Simulation summary

short-circuited SrRuO3/BaTiO3/SrRuO3 (001) capacitor with a tetragonal P4mm film and SrO-terminated electrodes, 17 cation planes thick, ending in TiO2, cubic perovskite SrRuO3 strained to fit the film, abrupt single-domain model, with Zr in place of all the outermost cations at its top interface
functional: RPBE on r2SCAN+rVV10 geometries
remark: not checked against measurements; a band edge is near the Fermi level in r2SCAN+rVV10, so carriers may spill into the film
difference in electron barrier height averaged over both contacts (upward minus downward polarisation): 0.31 eV

a shorted capacitor of polar (Pca21) Hf0.5Zr0.5O2 (111) between Ru(0001) electrodes, 6 cation planes thick, ordered alloy, hcp Ru strained to fit the film, abrupt single-domain model, polarization counted from cubic fluorite, with Y in place of all the outermost cations and 1/2 O removed for each outermost cation at its top interface
functional: PBEsol on r2SCAN+rVV10 geometries
remark: not checked against measurements
difference in electron barrier height averaged over both contacts (upward minus downward polarisation): -0.32 eV
Eup − E_down per unit area: -0.14 J m⁻²